DFT results

Crystal	Symmetry	Case	Theory	Remark	Substitution energy [eV]
TaCoAl5	#123	Ir replacing Co, 1 out of 4	PBEsol	-	-0.6
GdCo9Si2	#141	Ni replacing Co (12-fold site), 1 out of 18	PBEsol	-	-0.3
YSc6GaN8	#25	P replacing N (site 4 of 8), 1 out of 16	r2SCAN+rVV10+SOC	doubtful: it includes the strain energy of another functional's geometry	3.7
Ta2Si	#140	Mn replacing Si, 1 out of 8	PET-OMat-S (machine-learned potential)	-	1.2
Mg5PdAl	#123	Cu replacing Mg (14-fold site), 1 out of 20	HSE06	-	0.3
CaScS2	#166	Mg replacing Ca, 1 out of 7	rev-vdW-DF2	doubtful: it includes the strain energy of another functional's geometry	2.0
hR24-WB3	#166	Al replacing B, 1 out of 24	optB88-vdW	doubtful: it includes the strain energy of another functional's geometry	3.5
La2NiGa8	#65	Sc replacing La, 1 out of 6	HSE06	-	0.2
TiSn3S6Se2	#166	Te replacing Se, 1 out of 4	PBEsol	-	0.4
BaCuBi	P-6m2	Cd substituting for Cu, 1 in 8	vdW-DF2	doubtful: it includes the strain energy of another functional's geometry	0.2
D03 Fe3Ga	-	Al replacing Ga, 1 out of 8	PBEsol	-	-0.3
Pd7BiAs2	#69	Au replacing Pd (4-fold site), 1 out of 21	BEEF-vdW	doubtful: it includes the strain energy of another functional's geometry	1.0
Ca3Pd4Al4	#121	Zn replacing Pd, 1 out of 12	HSE06	-	1.5
Sr2Cu4GeAs3	#21	Hf replacing Sr, 1 out of 6	r2SCAN+SOC	doubtful: it includes the strain energy of another functional's geometry	2.2
YAg2Si2	#139	Ti replacing Y, 1 out of 5	PBEsol	-	2.6
Cu3AsS4	P-43m	Mo substituting for Cu, 1 in 12	PBEsol	-	0.0
PdS	P-3m1	Cl substituting for S, under +2% of biaxial strain in the (0001) plane, 1 in 18	PBEsol	-	0.2
Pd5HgSe	#123	Te replacing Se, 1 out of 4	PBEsol	-	-0.1
Sn2BiTaO6	#146	Sb replacing Sn (site 2 of 2), 1 out of 8	rVV10	doubtful	1.8
ordered Zr0.5Ti0.5Zn2	#216	In replacing Zn, 1 out of 16	PET-OMat-S (machine-learned potential)	-	0.4
Ta3Al2C	P4132	Be substituting for Al, 1 in 8	r2SCAN+rVV10+SOC	doubtful: it includes the strain energy of another functional's geometry	0.5
YScIn2N4	#10	Pb replacing Sc, 1 out of 4	MACE-MPA-0 (machine-learned potential)	-	5.5
Sr2SnO4	#64	Ir replacing Sn, 1 out of 4	vdW-DF2	doubtful: it includes the strain energy of another functional's geometry	2.9
Pd6Ge2Sb	#157	Ga replacing Sb, 1 out of 6	PBEsol	doubtful	-0.9
Ba2Se3	#36	Cs replacing Ba, 1 out of 12	MACE-MPA-0 (machine-learned potential)	-	2.1
ScPtGaAl	#36	Cd replacing Al, 1 out of 8	TM	doubtful: it includes the strain energy of another functional's geometry	1.2
YB4	#127	Ta replacing Y, 1 out of 8	PBEsol	-	3.8
1T-VS2	#164	W replacing vanadium, 1 out of 9	LDA	doubtful: it includes the strain energy of another functional's geometry	0.7
LaTaN2O	#26	Lu replacing La (8-fold site), 1 out of 8	optB88-vdW	doubtful: it includes the strain energy of another functional's geometry	0.4
Hf2Ge	I4/mcm	Ba substituting for Hf, 1 in 16	r²SCAN	-	4.3
WGe2	#139	Pd replacing W, 1 out of 9	PBEsol	-	0.5
MgHfAs2	#160	Bi replacing As (site 1 of 2), 1 out of 32	r2SCAN+D3(BJ)	-	1.9